DD-PBE0 on HSE06 geometries predicts that the Sn(Ga)–v(Ga) complex in AsGa (charge -1, spin 1/2, about C1 symmetry, nucleus: As with 3 Ga at 2.45 to 2.46 Å, with the most spin) (remark: probably depends on the cell's size; sensitive to the k-mesh; rough, as it's sensitive to the k-mesh) has a ⁷⁵As NQCC of 52.6 MHz.